Simulation summary

Formula & Case & Functional & Remark & Result \\
\hline
reconstructed amorphous Al$_2$O$_3$ with OH, plus 5.4 HF per nm² & recoil ejection of AlF2 from the surface, outward normal recoil of the entire AlF$_2$ group, E = 10.2 eV (2 Al-O + 1 Al-F bonds to the substrate, Al depth 1.29 Å from the topmost atom), 1.11 nm² lateral cell, 0 K, 1 trajectory, ejected fragment = kicked atoms + ligands carried along − any that split off & r2SCAN molecular dynamics & may be off, as the trajectory didn't conserve energy well; a learned potential made the glass & restoring force on the departing fragment at 10.3 fs 3.92 eV/Å; restoring force on the departing fragment at 20.8 fs 4.49 eV/Å; restoring force on the departing fragment at 32.8 fs 4.62 eV/Å; restoring force on the departing fragment at 47.8 fs 1.37 eV/Å; restoring force on the departing fragment at 65.8 fs 3.82 eV/Å; restoring force on the departing fragment at 98.17 fs 0.22 eV/Å \\
monoclinic ZrO$_2$($\bar{1}$11), initially bare, with O replaced by 2 Cl at 3.0 per nm² & recoil ejection of Zr from the surface, kick along the outward normal to the Zr atom, which has 4 Zr-O and 2 Zr-Cl bonds to the surface and lies 2.35 Å below the highest atom, 1.33 nm² cell at 0 K, one trajectory after a recoil of 20.5 eV, the departing fragment being the kicked atoms with any ligands that hung on them, less any that have broken away & r2SCAN molecular dynamics & may be off, as the trajectory didn't conserve energy well & restoring force on the departing fragment at 8.25 fs 6.90 eV/Å; restoring force on the departing fragment at 17.34 fs 7.33 eV/Å; restoring force on the departing fragment at 25.81 fs 6.05 eV/Å; restoring force on the departing fragment at 37.09 fs 6.80 eV/Å; restoring force on the departing fragment at 51.83 fs 5.82 eV/Å; restoring force on the departing fragment at 69.99 fs 6.87 eV/Å \\
I-modified (100) Si (2×1 reconstruction, starting termination of one H per dimer atom, 5.1 I-for-H substitutions per nm²) & recoil ejection of SiI from the surface, kick along the outward normal to the group SiI as a whole, which has 3 Si-Si bonds to the surface and whose Si lies 2.35 Å below the highest atom, 1.18 nm² cell at 0 K, one trajectory after a recoil of 28.13 eV, the departing fragment being the kicked atoms with any ligands that hung on them, less any that have broken away & r2SCAN molecular dynamics & - & restoring force on the departing fragment at 66.31 fs 1.15 eV/Å; restoring force on the departing fragment at 76.52 fs 0.83 eV/Å; restoring force on the departing fragment at 127.59 fs -0.05 eV/Å; restoring force on the departing fragment at 142.76 fs 0.15 eV/Å \\
m-HfO$_2$($\bar{1}$11) bearing 2.3 nm⁻² terminal and 2.3 nm⁻² bridging OH, then with Cl substituted for OH at 0.8 nm⁻² & recoil ejection of Hf from the surface, kick along the outward normal to the Hf atom, which has 6 Hf-O and 1 Hf-Cl bonds to the surface and lies 1.91 Å below the highest atom, 1.31 nm² cell at 0 K, one trajectory after a recoil of 23.75 eV, the departing fragment being the kicked atoms with any ligands that hung on them, less any that have broken away & r2SCAN molecular dynamics & - & restoring force on the departing fragment at 10.3 fs 6.27 eV/Å; restoring force on the departing fragment at 20.8 fs 7.64 eV/Å; restoring force on the departing fragment at 32.8 fs 7.95 eV/Å; restoring force on the departing fragment at 46.3 fs 8.38 eV/Å; restoring force on the departing fragment at 64.3 fs 8.06 eV/Å; restoring force on the departing fragment at 86.8 fs 5.85 eV/Å \\